Computed values

Calculations on interstitial Ga in OH-containing a-SiO₂ at one OH group per six Si (Fermi level at mid-gap) with r²SCAN+rVV10 on r²SCAN geometries (remark: not checked against measurements; the glass is a bond-switching model) yield a stable charge state q of 1 e.
Calculations on an extra W atom in hydrogenated amorphous silicon, with 10% H (Fermi level at mid-gap) with PBEsol on r²SCAN geometries (remark: not checked against measurements; a learned potential made the glass; no lower charge was tried; this method may prefer other sites) yield a stable charge state q of 0.00 e.
With HSE06 on r²SCAN geometries, we obtain for Ga-site In at the Ga core of the 90° Lomer dislocation in GaP (gallium(III) phosphide) (F4̄3m) (Burgers vector 1/2⟨110⟩, line along ⟨110⟩, glide plane (001), core structure: 5/7 ring, one defect per 15.4 Å of line) (remark: not checked against measurements; the crystal between the cell's cores is strongly sheared) a lowest-formation-energy charge state in the dislocation core, E_F at midgap of 0.00 e and an equilibrium charge state q in the bulk for E_F = E_VBM + E_g/2 of 0.00 e.
With HSE06 on r²SCAN geometries, we obtain for Ni on Si's site at the Frank partial of vacancy type in Si (Fd-3m) (Burgers vector 1/3⟨111⟩, line along ⟨110⟩, fault plane (111), core structure: 5/7 ring, with every atom fourfold, one defect per 15.4 Å of line) (remark: not checked against measurements) a lowest-formation-energy charge state in the dislocation core, E_F at midgap of 0.00 e, an equilibrium charge state q in the bulk for E_F = E_VBM + E_g/2 of -1 e, a Fermi level above the bulk VBM at which the defect at the core changes between charge states 0 and -2 of 0.84 eV, a +1/0 charge-state transition energy in the bulk crystal, away from the dislocation, referenced to the bulk valence band edge of 0.12 eV, a 0/-1 charge-state transition energy in the bulk crystal, away from the dislocation, referenced to the bulk valence band edge of 0.57 eV and a -1/-2 charge-state transition energy in the bulk crystal, away from the dislocation, referenced to the bulk valence band edge of 1.09 eV.
Calculations on Te_As at the perfect screw dislocation in GaAs (gallium(III) arsenide) (F4̄3m) (Burgers vector 1/2⟨110⟩, line along ⟨110⟩, core structure: glide set, reconstructed with a double period, one defect per 16.0 Å of line) with HSE06 on r²SCAN geometries (remark: not checked against measurements) yield a lowest-formation-energy charge state in the dislocation core, E_F at midgap of 1 e, an equilibrium charge state q in the bulk for E_F = E_VBM + E_g/2 of 1 e, a Fermi level above the bulk VBM at which the defect at the core changes between charge states +1 and 0 of 0.82 eV and a Fermi level above the bulk VBM at which the defect at the core changes between charge states 0 and -1 of 0.88 eV.
With HSE06 on r²SCAN geometries, we obtain for an extra Co atom in amorphous Si4O5N2 (Fermi level at mid-gap) (remark: not checked against measurements; a learned potential made the glass) a stable charge state q of 1 e.
Calculations on an extra Co atom in amorphous Ge2As3Se5 (Fermi level at mid-gap) with DD-PBE0 on r²SCAN geometries (remark: not checked against measurements; a learned potential made the glass; the guest binds to a flaw of the glass in some cells) yield a stable charge state q of 1 e.
With HSE06 on r²SCAN geometries, we obtain for O substituting for P at the P core of a 30° Shockley partial in InP (indium(III) phosphide) (F4̄3m) (Burgers vector 1/6⟨112⟩, line along ⟨110⟩, glide plane (111), core structure: glide set, with its core atoms paired along the line, one defect per 16.7 Å of line) (remark: not checked against measurements) a lowest-formation-energy charge state in the dislocation core, E_F at midgap of -1 e, an equilibrium charge state q in the bulk for E_F = E_VBM + E_g/2 of 1 e and a +1/0 charge-state transition energy in the bulk crystal, away from the dislocation, referenced to the bulk valence band edge of 1.14 eV.
With HSE06 on r²SCAN geometries, we obtain for interstitial Si at the Si core of the 90° Shockley partial in SiC (F-43m) (Burgers vector 1/6⟨112⟩, line along ⟨110⟩, glide plane (111), core structure: glide set, with the double-period reconstruction, one defect per 12.3 Å of line) (remark: not checked against measurements; an electronic state is unsure) a lowest-formation-energy charge state in the dislocation core, E_F at midgap of 2 e, an equilibrium charge state q in the bulk for E_F = E_VBM + E_g/2 of 3 e, a Fermi level above the bulk VBM at which the defect at the core changes between charge states +2 and 0 of 1.66 eV, a +3/+2 charge-state transition energy in the bulk crystal, away from the dislocation, referenced to the bulk valence band edge of 1.75 eV and a +2/0 charge-state transition energy in the bulk crystal, away from the dislocation, referenced to the bulk valence band edge of 1.85 eV.
With HSE06 on r²SCAN geometries, we obtain for Si substituting for C at the Lomer dislocation in C (carbon) (Fd3̄m) (Burgers vector 1/2⟨110⟩, line along ⟨110⟩, glide plane (001), core structure: 5/7 ring, one defect per 10.1 Å of line) (remark: not checked against measurements; the crystal between the cell's cores is strongly sheared) a lowest-formation-energy charge state in the dislocation core, E_F at midgap of 0.00 e and an equilibrium charge state q in the bulk for E_F = E_VBM + E_g/2 of 0.00 e.
Calculations on nickel interstitial in amorphous La₂O₃ (Fermi level at mid-gap) with PBEsol on r²SCAN geometries (remark: not checked against measurements; a learned potential made the glass) yield a stable charge state q of 1 e.
With r²SCAN, we obtain for cobalt interstitial in amorphous Ta₃N₅ (Fermi level at mid-gap) (remark: not checked against measurements; a learned potential made the glass) a stable charge state q of 2 e.
Calculations on nickel interstitial in amorphous In₂O₃ (Fermi level at mid-gap) with r²SCAN+rVV10 on r²SCAN geometries (remark: not checked against measurements; a learned potential made the glass) yield a stable charge state q of 3 e.
Calculations on O on As's site at the As core of the 90° Shockley partial in AlAs (F-43m) (Burgers vector 1/6⟨112⟩, line along ⟨110⟩, glide plane (111), core structure: glide set, with the double-period reconstruction, one defect per 16.1 Å of line) with HSE06 on r²SCAN geometries (remark: not checked against measurements) yield a lowest-formation-energy charge state in the dislocation core, E_F at midgap of -1 e, an equilibrium charge state q in the bulk for E_F = E_VBM + E_g/2 of 1 e, a +1/0 charge-state transition energy in the bulk crystal, away from the dislocation, referenced to the bulk valence band edge of 1.41 eV and a 0/-1 charge-state transition energy in the bulk crystal, away from the dislocation, referenced to the bulk valence band edge of 1.45 eV.
Calculations on an extra Rh atom in amorphous SiOₓ with x = 1.75 (Fermi level at mid-gap) with DD-PBE0 on r²SCAN geometries (remark: not checked against measurements; the glass is a bond-switching model) yield a stable charge state q of 0.00 e.
With HSE06 on r²SCAN geometries, we obtain for S_N at an a-type edge threading dislocation in GaN (gallium(III) nitride) (P6₃mc) (Burgers vector 1/3⟨11-20⟩, line along [0001], glide plane (1-100), core structure: 8 ring, one defect per 10.4 Å of line) (remark: not checked against measurements) a lowest-formation-energy charge state in the dislocation core, E_F at midgap of 1 e, an equilibrium charge state q in the bulk for E_F = E_VBM + E_g/2 of 1 e, a Fermi level above the bulk VBM at which the defect at the core changes between charge states +1 and 0 of 2.09 eV and a Fermi level above the bulk VBM at which the defect at the core changes between charge states 0 and -1 of 2.14 eV.
Calculations on a single Ir interstitial in a-C:H with 36% H content (Fermi level at mid-gap) with r²SCAN (remark: not checked against measurements; the glass is a bond-switching model; charge or spin leaves the guest in some cells) yield a stable charge state q of 0.00 e.